DFT results

| crystal | space group | system | functional | remark | result | measured |
|---|---|---|---|---|---|---|
| chalcopyrite silver aluminum diselenide | - | - | r²SCAN+D4 | - | computed widest DOS gap near the Fermi level E_F 1.824 eV; computed E_gap (HOMO-LUMO) 1.824 eV | band gap = 2.55 eV (chalcopyrite) |
| BiSbSc2Te6 | P1, triclinic | Cd atom occupying a Sc lattice site (site 2 of 2), 1 in 6 | r²SCAN+rVV10 | - | computed widest DOS gap near the Fermi level E_F 0.817 eV; computed E_gap (HOMO-LUMO) 0.000 eV | - |
| Ag2CdSnS3Se | Cm | Mg substituting for Ag, 1 in 8 | PBEsol | doubtful | computed widest DOS gap near the Fermi level E_F 0.437 eV | - |
| HfO8Si2Ti | Pm, monoclinic | - | DD-RSH-CAM | - | computed widest DOS gap near the Fermi level E_F 5.038 eV; computed E_gap (HOMO-LUMO) 5.038 eV | - |